DFT results

Crystal  Space group  Theory  Result
cubic Sc4Pt7Ga6  Im-3m  DFT (r2SCAN)  nearest-neighbour bond length d(Pt–Ga) 2.56 angstrom; nearest-neighbour bond length d(Sc–Pt) 2.91 angstrom
orthorhombic Ba6Sb2N  Cmce  r²SCAN+rVV10  nearest-neighbour bond length d(Ba–N) 2.67 angstrom; nearest-neighbour bond length d(Ba–Sb) 3.58 angstrom
triclinic Nb(AsF6)F4  P-1  r²SCAN+rVV10  nearest-neighbour bond length d(As–F) 1.69 angstrom; nearest-neighbour bond length d(Nb–F) 1.81 angstrom
hexagonal Y3Mg3PdGa2  P-62m  DFT (r2SCAN)  nearest-neighbour bond length d(Mg–Pd) 2.78 angstrom; nearest-neighbour bond length d(Mg–Ga) 2.85 angstrom; nearest-neighbour bond length d(Y–Pd) 3.04 angstrom
orthorhombic YAl8  Pnma  DFT (r2SCAN)  minimum Al–Al interatomic distance 2.58 angstrom; nearest-neighbour bond length d(Y–Al) 2.98 angstrom
tetragonal Cu5AlP  P4/mmm  DFT (r2SCAN)  nearest-neighbour bond length d(Cu–P) 2.33 angstrom; nearest-neighbour bond length d(Cu–Al) 2.57 angstrom; minimum Cu–Cu interatomic distance 2.57 angstrom
triclinic C8H20Cu4N2O18P4  P-1  r²SCAN+rVV10  nearest-neighbour bond length d(H–O) 0.97 angstrom; nearest-neighbour bond length d(H–C) 1.08 angstrom; nearest-neighbour bond length d(N–C) 1.33 angstrom; nearest-neighbour bond length d(C–O) 1.45 angstrom; nearest-neighbour bond length d(P–O) 1.51 angstrom; nearest-neighbour bond length d(Cu–O) 1.92 angstrom
monoclinic Ag5Sn2  C2/c  DFT (r2SCAN)  minimum Ag–Ag interatomic distance 2.90 angstrom; nearest-neighbour bond length d(Ag–Sn) 2.90 angstrom